DFT results

HSE06 run on m-zirconia, gallium-nitrogen pair (Ga_Zr–N_O), charge +3, spin 1/2, on the O site with 3 Zr at a mean 2.09 Å, about C1 symmetry, nucleus: Zr with 6 O at 2.00 to 2.29 Å and 1 N at 2.79 Å, 2.79 Å from the atom with the most spin (remark: the isotropic part is numerically unsure by about 3 MHz; the isotropic part lacks core polarization) finished: isotropic component of the ⁹¹Zr hyperfine tensor = 6.93 MHz